- (210) OsSc$_2$Li surface (No. 225): r²SCAN+rVV10 surface energy 1.65 J/m2
- epsilon-cobalt monosilicide, Ga in dilute solid solution: r2SCAN heat of solution of Ga -0.15 eV, heat of solution of Ga at saturation 0.23 eV, change of volume by one atom of Ga 3.0 Å³
- MoNb$_3$Se$_8$ (No. 194): r²SCAN+rVV10 formation energy -0.93 eV/atom
- AgY$_4$Se$_3$ (No. 65): r²SCAN+rVV10 density 5.99 g/cm³, energy above competing phases 33 meV/atom, cohesive energy 5.17 eV/atom, states at Fermi level 0.63 per eV per atom
- (01$\bar{1}$1) Zr$_6$N surface (No. 164): r2SCAN work function 3.69 eV
- (111) Al$_{24}$PtTi$_7$ surface (No. 123): r2SCAN surface energy 1.45 J/m2
- SnIn$_2$ZnO$_6$ (No. 73), carriers: electrons: HSE06 (remark: or more) least vertical distance from the electrons' band to the next, near its edge, in HSE06 3 eV
- Al$_3$Zr$_3$N (No. 227): r2SCAN density 5.31 g/cm³, energy above competing phases 38 meV/atom, cohesive energy 5.60 eV/atom, states at Fermi level 0.47 per eV per atom